Simulation summary

We ran transition-state theory on r²SCAN+rVV10 on the reaction [C6H6N]* + HfCpCl3 → Cl* + [C6H6N]Hf(C5H5)Cl2 (HfCpCl3 = trichloro(cyclopentadienyl)hafnium) at a full inhibitor layer of aniline (bound by aniline + OH* → C6H6N* + H2O; 4.2 per nm²) on amorphous HfO2 with 6.7 OH/nm² (surface cell area 1.19 nm², p = 10 Pa) (remark: not checked against measurements; one patch of a glass that a learned potential made; with estimated vibrations) and found that its log10 of the site-normalised net rate (s⁻¹) at 150 °C, parallel reactions not considered is -12.8, its log10 of the site-normalised net rate (s⁻¹) at 250 °C, parallel reactions not considered is -10.9 and its log10 of the site-normalised net rate (s⁻¹) at 350 °C, parallel reactions not considered is -9.6. We ran transition-state theory on optB88-vdW//r²SCAN+rVV10 on the reaction Mo(CO)6 → Mo(CO)5* + CO* at a full inhibitor layer of trichloro(propyl)silane (bound by Si(nPr)Cl3 → SiC3H7Cl2* + Cl*; 1.7 per nm²), less one molecule per cell, on TiN(100) (clean surface) (surface cell area 1.78 nm², p = 10 Pa) (remark: not checked against measurements; its electronic state is in doubt; the product can fall back, so it assumes a further step that takes 1 s; with estimated vibrations) and found that its log10 of the site-normalised net rate (s⁻¹) at 150 °C, parallel reactions not considered is -8.8, its log10 of the site-normalised net rate (s⁻¹) at 250 °C, parallel reactions not considered is -9.1 and its log10 of the site-normalised net rate (s⁻¹) at 350 °C, parallel reactions not considered is -10.1.